{"formula": "isolated W adatom on Mo(110) with 25% Sn in the top layer", "xc": "r²SCAN+rVV10", "remark": "not checked against measurements; the added element's arrangement is assumed", "minimum activation energy for surface diffusion by hopping [eV]": 2.071, "activation energy for adatom exchange with a surface atom [eV]": 2.143}
{"formula": "amorphous multicomponent oxide with In, Ga and Zn cations in a mole ratio of 1:2:1", "case": "O atom (neighbours Ga at 1.89 Å (which has 4 O), Ga at 1.93 Å (5 O), Zn at 2.15 Å (4 O), Zn at 2.22 Å (4 O); 2.39 Å from the defect) at interstitial H (charge -1; as H on metal; nearest metals Ga at 1.6 Å, Zn at 2.1 Å, Ga at 2.7 Å, Ga at 3.1 Å and Ga at 3.2 Å)", "xc": "DFT-r2SCAN", "remark": "such values missed their lab check; a learned potential made the glass; usually not the lowest form at this charge; includes a lasting rearrangement of the glass", "NQCC C_Q for ¹⁷O [MHz]": 2.66, "η_Q": 0.81}
{"formula": "an adlayer of NH2 on Ru/Si-terminated CsCl-type RuSi(110)", "case": "0.97 nm² cell", "xc": "RPBE//rev-vdW-DF2", "remark": "not checked against measurements; the surface itself rearranges", "average formation energy per adsorbate at a coverage of 16.5 nm⁻², relative to gas-phase NH3 and H2 [eV]": 1.16}
{"formula": "Rh", "sg": "Fm-3m", "case": "N migration by the interstitial mechanism", "xc": "RPBE on rescaled r²SCAN geometries", "remark": "the same calculation in r2SCAN missed its lab check on diffusivities", "migration barrier for 3D diffusion without ZPE correction [eV]": 1.16, "ZPE-corrected 3D migration barrier (ZPE from r2SCAN) [eV]": 1.16}
{"formula": "Ti(OMe)4 adsorbed on bare TiN(100)", "case": "coverage 0.86 per nm², intact", "xc": "vdW-DF2", "d_min(Ti_ads-N_surf) [angstrom]": 1.92}
{"formula": "diamond (C)", "case": "N_C-V_C associate, in its lowest form at each charge", "xc": "DFT-HSE06", "ΔE_f (q = +1, E_F = E_VBM) at a hydrostatic volume change ΔV/V_0 = -1.5% [meV]": -23, "ΔE_f (q = +1, E_F = E_VBM) at a hydrostatic volume change ΔV/V_0 = +1.5% [meV]": 11, "ΔE_f at -2% biaxial strain in the (001) plane, lowest-energy defect orientation, q = +1, E_F = E_VBM [meV]": -10, "ΔE_f at +2% biaxial strain in the (001) plane, lowest-energy defect orientation, q = +1, E_F = E_VBM [meV]": 204, "formation energy at -1% strain under [110] uniaxial stress relative to the unstrained crystal, charge state +1, energetically most favourable orientation, Fermi level at the valence band maximum [meV]": -44, "formation energy at +1% strain under [110] uniaxial stress relative to the unstrained crystal, charge state +1, energetically most favourable orientation, Fermi level at the valence band maximum [meV]": -4}
{"formula": "HfO2:Te (6.25 cat%) in the monoclinic P21/c phase", "case": "stress-free, one quasi-random Hf30Te2O64 cell", "xc": "DFT-PBEsol", "mean static relative permittivity at constant strain": 19.6, "minimum principal value of the static relative permittivity tensor at fixed strain": 16.6, "second-largest principal static permittivity at constant strain": 20.6, "maximum principal static dielectric constant, strain-clamped": 21.5}
{"formula": "pair of neutral Na and Sc atoms in vacuum", "case": "lowest electronic state found", "xc": "scalar-relativistic r²SCAN", "highest occupied molecular orbital energy at a separation of 0.125 Å [eV]": -3.46, "highest occupied molecular orbital energy at a separation of 0.15 Å [eV]": -3.39, "highest occupied molecular orbital energy at a separation of 0.2 Å [eV]": -2.57, "highest occupied molecular orbital energy at a separation of 0.25 Å [eV]": -3.99, "highest occupied molecular orbital energy at a separation of 0.3 Å [eV]": -4.95, "highest occupied molecular orbital energy at a separation of 0.35 Å [eV]": -5.10}
{"formula": "am-SiO2 with a surface OH concentration of 4.1 per nm²", "case": "I atom (in a molecule with no bond to the surface; bonded to C; accepting 2 H bonds from O) of intact adsorbed EtI, coverage 0.69 per nm²", "xc": "r²SCAN on r²SCAN+rVV10 geometries", "remark": "one small patch, and a learned potential made the glass; the surface is metastable, as it has a lower form", "Bader atomic charge q(I) in the electronic ground state [e]": -0.08, "Bader charge of I with the core hole (hole charge included) [e]": 0.44, "gain in QTAIM electron population of the adsorbate due to the core hole (exaggerates the charge transfer)": 0.10}
{"formula": "aqueous Si(CH3)(OCH3)(CH2OC(O)(C(CH3)(=CH2)))-OCH3", "case": "before any attack on the bond shown by the dash", "xc": "ωB97M-V/SMD//B3LYP-D4", "Wiberg bond order between the central Si and the leaving O": 0.74, "IAO charge on the central Si atom [e]": 1.68, "IAO partial charge of the leaving oxygen atom [e]": -0.75, "highest occupied orbital eigenvalue ε_H [eV]": -9.888, "lowest unoccupied MO energy (orbital may be spatially diffuse) [eV]": 0.735}
{"formula": "AlP", "sg": "F-43m, no. 216", "case": "90° Lomer dislocation, Burgers vector 1/2⟨110⟩, line along ⟨110⟩, glide plane (001), core structure: 5/7 ring, dipole array with cores 19 Å apart", "xc": "DFT-r2SCAN", "remark": "not checked against measurements; the crystal between the cell's cores is strongly sheared", "smallest Al-P bond distance at the P core of the dislocation [angstrom]": 2.27, "max. Al-P bond length, P core [angstrom]": 2.54, "P-P bond length at the P core [angstrom]": 2.24}
{"formula": "amorphous InGaZnO4 (cooled at 3 K/ps)", "case": "O atom (bonded to 2 In and 2 Zn; 3.94 Å from the defect) at interstitial H (charge +1; as a hydroxyl; nearest metals Ga at 2.3 Å, In at 2.5 Å, In at 2.8 Å, In at 3.1 Å and Zn at 3.2 Å)", "xc": "LAK on r²SCAN geometries", "remark": "such values missed their lab check; a learned potential made the glass", "NQCC C_Q for ¹⁷O [MHz]": 1.82}
{"formula": "TiO2 (anatase, 16 f.u.) with 2 of the Ti sites occupied by Nd and 1 of the O sites vacant", "case": "lowest arrangement found, stress-free, space group P1", "xc": "DFT-PBEsol", "remark": "not checked against measurements", "lowest non-acoustic phonon frequency at the gamma point (47-atom cell, LO-TO splitting omitted) [cm^-1]": 50, "highest optic-mode wavenumber at the Brillouin-zone centre (cell of 47 atoms, LO–TO splitting omitted) [cm^-1]": 867}
{"formula": "gas-phase dissociative electron attachment e⁻ + Mo(NtBu)H → MoH⁻ + NtBu", "xc": "r²SCAN-D4//ωB97X-D3(BJ)", "remark": "not checked against measurements; a ground state's spin is unsure", "0 K thermochemical threshold energy [eV]": 3.58}
{"formula": "wurtzite AlN", "sg": "P6_3mc, no. 186", "case": "N_Al, net spin 2 μB at charge -2 and 1 μB at charge -3, in a metastable form at charge -3", "xc": "HISS", "remark": "such values missed their lab check", "PL band width W(0 K) for hole capture by the -3 state [eV]": 0.66}
{"formula": "interstitial H in amorphous In-Ga-Zn oxide (In:Ga:Zn = 1:3:2)", "xc": "HISS", "remark": "a learned potential made the glass; not checked against measurements", "std. dev. among sites of the +1/-1 transition energy level (only hydride sites kept for q = -1) [eV]": 0.14}
{"formula": "Zn-substituted polar orthorhombic Hf0.5Zr0.5O2 with Zn on 3.12% of cation sites and 1.56% of the O sites vacant to compensate it", "case": "(001) film at +2% biaxial strain, one quasi-random Zr16Hf15ZnO63 cell, single domain, axis 1 the long one and 3 along the polarization as counted from fluorite", "xc": "DFT-r2SCAN", "remark": "not checked against measurements", "elastic constant C44 [GPa]": 77, "elastic constant C55 [GPa]": 56, "elastic constant C66 [GPa]": 91}
{"formula": "reconstruction of the clean β-phase Ga2O3 (010) face, with 7.3 O removed per nm² and 2 Cl put in place of each", "case": "1.37 nm² cell", "xc": "r²SCAN+rVV10", "remark": "a rebuilt layer, which a real surface needn't reach; from a provisional projection", "mean ICOHP in the starting surface of the gallium–oxygen back bonds that remain intact, surface Ga subsequently bonded to 1 added Cl [eV]": -4.85, "back-bond strength as mean ICOHP after modification, intact Ga–O bonds of surface Ga bonded to 1 added Cl [eV]": -5.18}
{"formula": "cubic Laves phase Al2Sc", "case": "(110) top surface, current in that plane and perpendicular to [1-10], single crystal with fully diffuse surfaces", "xc": "r²SCAN + a Boltzmann size-effect model", "remark": "not checked against measurements; its bulk resistivity comes from a calculation that missed its lab check", "thin-film resistivity at 295 K and 5 nm thickness [micro-ohm cm]": 29.1, "thin-film resistivity at 295 K and 10 nm thickness [micro-ohm cm]": 22.7, "thin-film resistivity at 295 K and 20 nm thickness [micro-ohm cm]": 19.2}
{"formula": "fourth transition state in the aqueous cleavage of the Si-O bond of SiF2-O in the ring SiF2O(SiH2O)4 (a cluster model of SiO2) by F⁻", "case": "3 further explicit waters, etchant at 1 mol/L, associative path; at this point: Si-O breaks", "xc": "B3LYP-D4/C-PCM", "Si–O distance to the leaving group [angstrom]": 3.098, "abs(ν_imag) [cm^-1]": 49}
{"formula": "Lu3Ir2Ge3", "sg": "Cmcm, no. 63", "case": "r2SCAN structure, axes a < b < c", "xc": "LAK", "(ρ₀λ)_a, constant mean free path [×10⁻¹⁶ Ω m²]": 16.9, "(ρ₀λ)_b, constant mean free path [×10⁻¹⁶ Ω m²]": 36.2, "product of bulk resistivity and electron mean free path for current along c, with constant mean free path [×10⁻¹⁶ Ω m²]": 29.6, "resistivity times electron mean free path (same λ for all states, from the directional mean of the conductivity) [×10⁻¹⁶ Ω m²]": 24.9}
{"formula": "subsurface N interstitial in Ru(10-10)", "case": "1.4 N atoms/nm², most stable site 2.15 to 4.3 Å deep", "xc": "rev-vdW-DF2", "signed vertical distance of N above the clean slab's top atoms [angstrom]": -3.76, "nearest N–Ru separation [angstrom]": 1.99, "Bader charge of the nitrogen atom [e]": -1.03}
{"formula": "gas-phase dissociative electron attachment e⁻ + SiMeEt → SiEt + CH3⁻", "xc": "PBE0-D3(BJ)//ωB97X-D3(BJ)", "remark": "not checked against measurements", "0 K thermochemical threshold energy [eV]": 3.14}
{"formula": "bcc W(110) with 7.9 C atoms per nm², deposited at random and annealed", "case": "mean of 2 samples, 114 Å² surface cell", "xc": "PBEsol + SOC + Boltzmann transport", "remark": "the same calculation in r2SCAN missed its lab check", "diffusivity of surface scattering, 1 - p (0 if perfectly specular)": 0.731, "excess resistivity × film thickness per surface, thick-film limit, mean over current directions [μΩ cm nm]": 11.53, "(ρ − ρ_bulk)·d per surface of a thick film, current parallel to [001] [μΩ cm nm]": 13.41, "(ρ − ρ_bulk)·d per surface of a thick film, current parallel to [1-10] [μΩ cm nm]": 9.65}
{"formula": "monoclinic HfO2", "sg": "P2_1/c, no. 14", "case": "C_O-H_i associate, on the O site with 4 Hf neighbours at a mean 2.20 Å, net spin 1 μB at charge -2 and 0 μB at charge -3", "xc": "DD-r²SCAN", "remark": "one charge is never the lowest (negative U); the pair isn't bound at some charges; such values missed their lab check", "luminescence band width at 0 K for capture of an electron by the defect with charge -2 [eV]": 0.50}
{"formula": "surface reaction Pt(CH3)(CO)(a) → Pt(CH3)(a) + CO(a) over Si-terminated PtSi(011) (axes b < a < c)", "xc": "harmonic transition-state theory on rev-vdW-DF2", "remark": "this method missed its lab check on barriers; a pose with a barely broken bond is lower", "200 °C forward rate constant, log10(k/s⁻¹)": 2.3, "300 °C forward rate constant, log10(k/s⁻¹)": 4.1, "400 °C forward rate constant, log10(k/s⁻¹)": 5.4}
{"formula": "gas-phase dissociation InMe2Ph → InMe2 + Ph", "xc": "r²SCAN-D4//ωB97X-D3(BJ)", "remark": "not checked against measurements", "bond strength (BDE, 0 K) [eV]": 2.87}
{"formula": "zinc-blende BN", "case": "F_i, in the lowest form on its migration path", "xc": "DFT-r2SCAN", "remark": "depends on the cell's size; not checked against measurements", "diagonal component of the isotropic elastic dipole tensor, P_11 = P_22 = P_33 (charge state -1, E_F at VBM, positive for lattice expansion) [eV]": 29.1}
{"formula": "amorphous multicomponent oxide with In, Ga and Zn cations in a mole ratio of 10:1:1", "case": "O atom (neighbours Zn at 2.02 Å (which has 5 O), In at 2.12 Å (5 O), In at 2.19 Å (6 O), In at 2.23 Å (6 O); 2.54 Å from the defect) at an O vacancy (charge 0; the missing O was bonded to 4 In; nearest metals In at 1.7 Å, In at 2.3 Å, In at 2.6 Å, In at 2.7 Å and Ga at 3.4 Å)", "xc": "r²SCAN ΔSCF", "remark": "not checked against measurements; a learned potential made the glass; it may ionize in a larger cell", "O 1s binding energy relative to the average for oxygen in the defect-free film [eV]": -0.29}
{"formula": "added oxygen atom in amorphous TiN", "case": "mean over cells", "xc": "DFT-r2SCAN", "remark": "not checked against measurements; a most stable site has a host atom moved to another place, and a lower one may have been missed; a learned potential made the glass", "zero-point correction to the solution energy at the most stable site (from triplet O2 gas) [eV]": 0.03}
{"formula": "Sb adatom on substrate-free graphene with a 5/7-ring tilt grain boundary of misorientation 21.8°", "case": "where it lands", "xc": "r²SCAN+rVV10", "remark": "this method missed its lab check", "distance from the sheet's mid-plane [angstrom]": 3.57}
{"formula": "gaseous RuCp(SiH3)(CO)2", "xc": "PBE0-D3(BJ)", "molecular dipole moment [D]": 4.20, "energy of the highest-lying occupied molecular orbital [eV]": -6.84, "calculated frontier orbital energy gap [eV]": 5.96, "ZPE [kJ mol⁻¹]": 335.8, "standard entropy S° at 298 K [J/(mol K)]": 450, "harmonic wavenumber of the strongest infrared band [cm^-1]": 2073}